{"formula": "Ni5 Si3 U1", "sg": "P4/mmm", "xc": "PET-OMat-S (machine-learned potential)", "B_0 [GPa]": 168}
{"formula": "Hf3 Ir6 Lu1 Y2", "sg": "Immm", "xc": "MACE-MPA-0 (machine-learned potential)", "B_0 [GPa]": 167}
{"formula": "Ba2 O4 Zr1", "sg": "I4/mmm", "case": "at the lattice parameters of Ba2AlO4", "xc": "hybrid DFT (HSE06)", "B_0 [GPa]": 218}
{"formula": "Si1 Ti1 V1", "sg": "P4/nmm", "xc": "MACE-MPA-0 (machine-learned potential)", "remark": "doubtful: the cell is unstable against strain in DFT", "B_0 [GPa]": 138}
{"formula": "Bi1 Ge1 Li1 Te3", "sg": "P3m1", "xc": "rev-vdW-DF2", "B_0 [GPa]": 34}
{"formula": "GdNiSi", "sg": "I41md", "xc": "SevenNet-0 (machine-learned potential)", "B_0 [GPa]": 98}
{"formula": "Al2 Ga1 Lu1 N4", "sg": "Cmmm", "xc": "SevenNet-l3i5 (machine-learned potential)", "B_0 [GPa]": 208}
{"formula": "Al1 B4 Mn2 Ta1", "sg": "Pmmm", "xc": "DFT-PBEsol", "B_0 [GPa]": 229}
{"formula": "MgLaNi2As2", "sg": "P-3m1", "xc": "PET-OMat-S (machine-learned potential)", "B_0 [GPa]": 100}
{"formula": "Np2S5", "sg": "P42/nmc", "xc": "PET-OMat-S (machine-learned potential)", "B_0 [GPa]": 78}
{"formula": "As1 Ba2 Br1", "sg": "R-3m", "xc": "PBEsol+D3(BJ)", "B_0 [GPa]": 37}
{"formula": "C1 N3 Ta2 Zr2", "sg": "Imm2", "xc": "SevenNet-l3i5 (machine-learned potential)", "B_0 [GPa]": 215}
{"formula": "Cd1 Pd7", "sg": "Fm-3m", "xc": "DFT-PBEsol", "B_0 [GPa]": 186}
{"formula": "Ag1 F6 K1 Pt1", "sg": "P312", "xc": "PET-MAD-S 1.6 (machine-learned potential)", "B_0 [GPa]": 25}
{"formula": "CaSbAsO6", "sg": "P312", "xc": "DFT (r2SCAN)", "B_0 [GPa]": 121}
{"formula": "Cs1 Ir1 S2", "sg": "R3m", "xc": "MACE-MPA-0 (machine-learned potential)", "B_0 [GPa]": 68}